Computed values

GGA-PBEsol predicts that Al3In2N5 (space group R3m) (-1% biaxial strain in the (0001) plane) has an orientationally averaged effective hole mass (harmonic average) of 0.555 m_0, a ΔE vs. the undeformed cell of 2.943 meV atom⁻¹ and an average in-plane stress (σxx + σyy)/2 (tensile > 0) of -3.684 GPa.
PET-OMAD-S (machine-learned potential) gives Ga2InLi2As (space group P3m1) a bulk modulus B0 of 47 GPa.
r2SCAN meta-GGA predicts that Ge3SiO8 (space group C2) has a shortest bond length from Si to its first coordination sphere of 1.622 Å and a distance from Si to its farthest first-shell neighbor of 1.623 Å.
PBEsol+D3(BJ) predicts that Cd3SeTe2 (space group P3m1) (at 3 GPa) has a calculated band-gap energy of 0.37 eV.
GGA-PBEsol gives LiPd4CuAl2 (space group R-3m) a calculated band-gap energy of 0.00 eV.
revTPSS gives ZnO (-1.5% biaxial strain in the (0001) plane) a calculated band-gap energy of 0.66 eV. Measurements on unstrained ZnO (P63mc) find a band gap of 3.2 eV (bulk).
PW91 predicts that Ga2InN3 (space group Cm) (-2% uniaxial strain along [010]) has an electron effective mass of 0.07 m_0.
GGA-PBEsol gives a sheet of ZrHfSe3Te (+0.5% biaxial strain in its plane) a mean NN distance of 2.691 Å, a thickness d from the bottommost to the topmost atom of 3.398 Å, a shortest bond length from Hf to its first coordination sphere of 2.635 Å and a distance from Hf to its farthest first-shell neighbor of 2.888 Å.